With r2SCAN shifted to the HSE06 gap, we obtain for CsRbGeF6 in #149 a direct optical absorption onset E_onset at 1 μm⁻¹ of 8.64 eV, a computed offset of the absorption onset above the band gap of 0.60 eV, a direct optical absorption onset E_onset at 10 μm⁻¹ of 9.22 eV, a direct absorption coefficient at 589 nm of 0.00 per μm and an ideal solar cell efficiency for a 0.5 μm thick absorber with direct absorption only of 0.0 %.
Calculations on Sc2Ni2Cu in #127 with r²SCAN yield a main component Vzz of the EFG tensor at Sc of 2.24 ×10²¹ V/m², an asymmetry parameter η of the Sc EFG tensor of 0.47, a size of the Sc NMR quadrupolar coupling CQ of 11.9 MHz, a highest ν_NQR(Sc) of 2.49 MHz, a main component Vzz of the EFG tensor at Ni of 5.67 ×10²¹ V/m² and an asymmetry parameter η of the Ni EFG tensor of 0.27.
With r2SCAN+rVV10, we obtain for C9H8ClCoN3O3 in #9 a Co atomic magnetic moment μ(Co) of 2.56 μ_B and a Cl atomic magnetic moment μ(Cl) of 0.05 μ_B.
With r²SCAN, we obtain for HfFe4Ga in #216 a mean atomic volume of 14 A^3/atom.
Calculations on Cu2PdTe6 in P-31m with r2SCAN+rVV10 yield a size of the Pd NMR quadrupolar coupling CQ of 25.2 MHz, a highest ν_NQR(Pd) of 7.56 MHz, a main component Vzz of the EFG tensor at Te of 14.1 ×10²¹ V/m² and an asymmetry parameter η of the Te EFG tensor of 0.41.
With r2SCAN+U, we obtain for Cu3Co3Te2O12 in #199 a width of the fully spin-polarized energy window below the VBM of 0.01 eV and an energy of the other spin channel's band edge above the conduction band minimum of 0.01 eV.
Calculations on Zr2VCo2 in #71 with r²SCAN yield a stiffness matrix element C44 of 36.4 GPa, a stiffness matrix element C55 of 27.5 GPa and a stiffness matrix element C66 of 51.8 GPa.
With r2SCAN+rVV10, we obtain for Cs3RuO3 in #63 a Pugh's ratio B/G of 2.73, a compressional wave velocity of 3.02 km/s, a transverse speed of sound of 1.50 km/s, a mean sound velocity vm of 1.68 km/s, a θD of 171 K and a minimum lattice thermal conductivity of 0.39 W/m-K.
With r²SCAN, we obtain for SrSnF6 in #225 a valence-band separation Ev1 − Ev2 of 0.00 eV.
Calculations on AcCoRhO6 in #149 with r2SCAN+U yield a main component Vzz of the EFG tensor at Co of 0.186 ×10²¹ V/m², an asymmetry parameter η of the Co EFG tensor of 0.00, a size of the Co NMR quadrupolar coupling CQ of 1.89 MHz, a highest ν_NQR(Co) of 0.405 MHz, a main component Vzz of the EFG tensor at Rh of 4.66 ×10²¹ V/m² and an asymmetry parameter η of the Rh EFG tensor of 0.00.
Calculations on BaIr2Sn2 in #129 with r²SCAN yield a real dielectric function ε1(633 nm) of -0.63 and an imaginary part of the dielectric constant at a wavelength of 633 nm of 15.
Calculations on BaSrCu2Ge2 in #164 with r²SCAN yield a DOS at the Fermi level of 0.83 per eV per atom.
With r2SCAN shifted to the HSE06 gap, we obtain for RbLi2(BH4)3 in #180 a n∞ of 1.55, an ε∞ of 2.42, an index of refraction at 589 nm of 1.57, a Δn(λ → ∞) of 0.002, a birefringence at a wavelength of 589 nm of 0.002 and an Abbe number of 49.
Calculations on C20H20Br2CuN4O4 in P-1 with r2SCAN+rVV10 yield an electron occupation of the 2p subshell per nitrogen atom of 3.0, a VBM-referenced center of mass of the occupied N 2p partial DOS of -6.87 eV, an electron occupation of the 1s subshell per hydrogen atom of 0.7, a VBM-referenced center of mass of the occupied H 1s partial DOS of -6.34 eV, an electron occupation of the 3d subshell per copper atom of 9.3 and a VBM-referenced center of mass of the occupied Cu 3d partial DOS of -2.20 eV.
Calculations on La5InS8 in #82 with r²SCAN yield an average partial charge on lanthanum by Bader partitioning of 1.91 e, an average partial charge on indium by Bader partitioning of 0.66 e and an average partial charge on sulfur by Bader partitioning of -1.28 e.
Calculations on RbHgSb in #194 with r2SCAN+rVV10 yield a first-neighbor distance r(Hg–Sb) of 2.79 Å and a first-neighbor distance r(Rb–Hg) of 3.86 Å.
With r²SCAN, we obtain for RhAu2Zn5 in #139 an imaginary part of the dielectric constant due to interband transitions at 3 eV of 12 and an imaginary part of the dielectric constant due to interband transitions at 5 eV of 7.4.
With r²SCAN, we obtain for CoP2 in Pnnm a product of resistivity and electron mean free path along the least favourable axis of 39.8 ×10⁻¹⁶ Ω m².
With r²SCAN, we obtain for Rh3Sn in #194 a main component Vzz of the EFG tensor at Rh of -2.89 ×10²¹ V/m², an asymmetry parameter η of the Rh EFG tensor of 0.28, a main component Vzz of the EFG tensor at Sn of -1.42 ×10²¹ V/m² and an asymmetry parameter η of the Sn EFG tensor of 0.00.
With r²SCAN, we obtain for K3Na2TlF9 in #164 a plasma energy of 0.64 eV, a Fermi velocity vF (rms) of 0.61 ×10⁵ m/s, a ρλ of 88.1 ×10⁻¹⁶ Ω m², a minimum plasma frequency of 0.13 eV, a Drude plasma energy (maximum over directions) of 0.78 eV and a ρλ along the most favorable axis of 60.6 ×10⁻¹⁶ Ω m².
Calculations on Ca2Al2Sn2O9 in #60 with r²SCAN yield an electron occupation of the 2p subshell per oxygen atom of 5.2 and a VBM-referenced center of mass of the occupied O 2p partial DOS of -1.80 eV.
With r²SCAN, we obtain for YAc3P2N6 in #164 a me* (DOS) of 1.1 m₀, an electron effective density of states (Nc) at 300 K of 2.9e+19 cm⁻³, an energy separation to the next conduction band of 1.11 eV, a hole eff. mass of 1.6 m₀, a hole density-of-states effective mass of 1.8 m₀ and an effective density of states in the valence band at 300 K of 6.3e+19 cm⁻³.
Calculations on Tb2Ru3Ge5 in Ibam with r²SCAN yield a stiffness matrix element C44 of 92.2 GPa, a stiffness matrix element C55 of 60.4 GPa and a stiffness matrix element C66 of 73.5 GPa.
Calculations on Hf5Ru6Al in #71 with r²SCAN yield an average partial charge on hafnium by Bader partitioning of 1.59 e, an average partial charge on ruthenium by Bader partitioning of -1.58 e and an average partial charge on aluminum by Bader partitioning of 1.51 e.
With r²SCAN, we obtain for BaMg2ZnGe in I4mm an enthalpy of formation of -0.4 eV/atom.
Calculations on Sr2MgPt3Ga4 in #115 with r²SCAN yield a modulus of rigidity (G) of 26.0 GPa, a Young's modulus of elasticity of 71.0 GPa, a Poisson's coefficient ν of 0.37, a theoretical density of 8.67 g cm⁻³, a bulk modulus −V(∂P/∂V) of 87.4 GPa and an elastic anisotropy index Aᵁ of 0.68.
With r²SCAN, we obtain for PaIrAl in #189 a plasma energy of 2.27 eV, a Fermi velocity vF (rms) of 2.91 ×10⁵ m/s, a ρλ of 32.0 ×10⁻¹⁶ Ω m², a minimum plasma frequency of 1.88 eV, a Drude plasma energy (maximum over directions) of 2.90 eV and a ρλ along the most favorable axis of 19.1 ×10⁻¹⁶ Ω m².
With r2SCAN+rVV10, we obtain for Sr3In2P4 in Pnnm a Pugh's ratio B/G of 1.54, a compressional wave velocity of 4.64 km/s, a transverse speed of sound of 2.74 km/s, a mean sound velocity vm of 3.04 km/s, a θD of 303 K and a minimum lattice thermal conductivity of 0.63 W/m-K.
Calculations on Na2AmSe3 in #12 with r2SCAN+rVV10 yield a computed energy gap for the semiconducting spin direction of 3.60 eV.
With r²SCAN, we obtain for U2Ir2Sn in #127 an average partial charge on uranium by Bader partitioning of 1.50 e, an average partial charge on iridium by Bader partitioning of -1.44 e and an average partial charge on tin by Bader partitioning of -0.13 e.
Calculations on Ca2ZnMoN4 in Pmn21 with r2SCAN with spin–orbit coupling yield a VB spin splitting of 0.00 meV and a CB spin splitting of 17 meV.
With r2SCAN+U, we obtain for huntite-type CeSc3(BO3)4 an average Bader volume of Ce of 18.0 Å^3, an average Bader volume of Sc of 8.4 Å^3, an average Bader volume of B of 1.5 Å^3 and an average Bader volume of O of 14.4 Å^3.